Simulation summary

| formula | case | method | Bader charge of the Zr atom [e] | total Bader charge of the ligands [e] | outward displacement of the Zr atom [Å] | length of the Zr atom's shortest bond to the surface [Å] | number of the Zr atom's remaining bonds to the surface |
|---|---|---|---|---|---|---|---|
| ZrO2(-111) (monoclinic phase, bare surface) | top Zr atom (originally bonded to 6 O) carrying 2 OiPr (the surface has 2 H on its O atoms), in-plane supercell area: 1.33 nm2 | r²SCAN+rVV10 | 2.67 | -1.40 | -0.03 | 2.01 | 5 |